Computed values

Task: estimate the rVV10 result for ZrTeS4 (P2/m) (remark: without LO-TO splitting).
Answer: highest-frequency Γ mode without LO–TO splitting 302 cm⁻¹

Q: What does r²SCAN give for HfZrPt2Ga4 (Amm2) (at 4 GPa) (remark: without LO-TO splitting)?
A: The highest-frequency Γ mode without LO–TO splitting is 260 cm⁻¹.

Task: estimate the HSE06 result for InGa$_2$Al$_3$As$_6$ (P3m1, no. 156) ((0001) in-plane biaxial strain of +4.5%) (remark: without LO-TO splitting).
Answer: highest-frequency Γ mode without LO–TO splitting 370 cm⁻¹

Task: estimate the PET-OMat-S (machine-learned potential) result for Hg3ZnSe2Te2 (Pmm2) (remark: without LO-TO splitting).
Answer: highest-frequency Γ mode without LO–TO splitting 169 cm⁻¹

Q: What does PET-OMAD-S (machine-learned potential) give for Li2PbSSe2 (Cmc21) (remark: without LO-TO splitting)?
A: The highest-frequency Γ mode without LO–TO splitting is 353 cm⁻¹.

Q: What does r²SCAN give for YAgO (P4/nmm) (on the lattice of LaAgO) (remark: without LO-TO splitting)?
A: The highest-frequency Γ mode without LO–TO splitting is 464 cm⁻¹.

Q: What does r²SCAN give for LiGaSn$_2$O$_6$ (R3, no. 146) (remark: without LO-TO splitting)?
A: The highest-frequency Γ mode without LO–TO splitting is 713 cm⁻¹.

Task: estimate the LDA result for Ag$_2$PbTe$_3$ (Imm2, no. 44) (remark: without LO-TO splitting).
Answer: highest-frequency Γ mode without LO–TO splitting 161 cm⁻¹

Q: What does PBEsol give for Pt$_3$Cu$_2$ (R$\bar{3}$m, no. 166) (external pressure of 8 GPa) (remark: without LO-TO splitting)?
A: The highest-frequency Γ mode without LO–TO splitting is 266 cm⁻¹.

Q: What does HSE06 give for YScZn$_4$ (C2/m, no. 12) (remark: without LO-TO splitting)?
A: The highest-frequency Γ mode without LO–TO splitting is 218 cm⁻¹.

Q: What does PBEsol give for SrAu$_2$Zn (R$\bar{3}$m, no. 166) (using the SrRh$_2$Zn cell parameters) (remark: without LO-TO splitting)?
A: The highest-frequency Γ mode without LO–TO splitting is 200 cm⁻¹.

Q: What does LDA give for SrCuBi (P6$_3$/mmc, no. 194) (remark: without LO-TO splitting)?
A: The highest-frequency Γ mode without LO–TO splitting is 172 cm⁻¹.